DFT results

When BaPbS3 [Pnma] is calculated with r2SCAN meta-GGA, the heat of formation is -1.11 eV/atom. We ran r2SCAN meta-GGA on C14 TmOs₂ and found that its shear modulus of elasticity is 51 GPa and its Young's modulus E is 143 GPa. When Co₂AlSi₂ [P4̄c2, No. 116] is calculated with r2SCAN meta-GGA, the mean atomic volume is 12.3 Å3/atom. When zinc-blende BeO is calculated with r2SCAN meta-GGA, the orientationally averaged coefficient of linear thermal expansion α_L at 300 K from fully quasiharmonic r²SCAN calculations is 4.8 ppm/°C and the degree of cancellation of the positive thermal expansivity contribution by negative-γ phonon modes at T = 300 K (r2SCAN meta-GGA) is 0.00 %. In experiments on BeO (P63mc), the linear thermal expansion coefficient is 9 10⁻⁶/K (mean value). We ran r2SCAN meta-GGA on Sn5TeS4 [Pnma] and found that its heat of formation is -0.42 eV/atom. We ran HSE06 hybrid DFT on Y₇ScO₁₂ [R3̄, No. 148] and found that its heat of formation is -3.72 eV/atom. When a (203̄)-oriented surface of beta-BiI [C2/m, No. 12] is calculated with r2SCAN+rVV10, the surface energy γ is 0.15 J m⁻². We ran r2SCAN+rVV10 on Cs₃In₁₃As₁₀ [R3m, No. 160] (temperature: 300) and found that its r2SCAN Boltzmann-transport lattice thermal conductivity κ_l along the best-conducting direction at 300 K is 1.93 W/(m K), its isotope-pure κ_ph at T = 300 K, averaged over directions (BTE, r2SCAN) is 1.80 W/(m K), its four-phonon (4ph) share of scattering among the phonons responsible for heat transport at 300 K from the Peierls–Boltzmann equation in r2SCAN is 10.4 %, its phonon mean-free-path at a normalised accumulated thermal conductivity of 0.5 at 300 K (Peierls–Boltzmann equation, r²SCAN) is 72.9 nm, its lattice thermal conductivity along the a axis at 300 K from the Boltzmann transport equation with r2SCAN is 1.73 W/(m K) and its b-axis lattice thermal conductivity at 300 K from the Boltzmann transport equation with r2SCAN is 1.73 W/(m K). We ran r2SCAN meta-GGA on BiRhTe [P2₁3, No. 198] and found that its total magnetic moment per atom is 0.00 μ_B/atom. When ScTiN2 [R-3m] (spin-orbit: if heavy) is calculated with r2SCAN meta-GGA, the ω_log is 42.0 meV, the clean-limit London penetration depth (r2SCAN, with any spin-orbit correction) is 41 nm, the clean-limit coherence length (r2SCAN, with any SOC correction) is 339 nm, the r2SCAN Fermi-surface spread of the superconducting gap Δ_k, including any spin-orbit correction is 50 % and the λ⟨ω²⟩ (r2SCAN, with any SOC correction) is 1088 meV². We ran Boltzmann equation in r2SCAN on Be₂GeSiN₄ [P4̄m2, No. 115] (temperature: 300) and found that its avg. lattice thermal conductivity (LTC) at 300 K with the r2SCAN meta-GGA is 138.1 W/(m K), its lattice thermal conductivity along the least conductive direction at 300 K (BTE, r2SCAN) is 52.67 W/(m K), its ratio of κ_L in the most conductive direction to that in the least conductive at 300 K (Boltzmann transport, r²SCAN) is 3.43, its mean relative spectral width of the phonon modes at 300 K from Boltzmann transport theory at the r²SCAN level is 0.20 % and its coherence fraction κ_C/(κ_P + κ_C) at 300 K from r2SCAN BTE calculations is 0.00 %. When ZrMo₈O₂₆ [P1̄, No. 2] is calculated with r2SCAN, of the electrons alone, at long wavelengths, the index of refraction is 2.245 and the n_max − n_min is 0.339.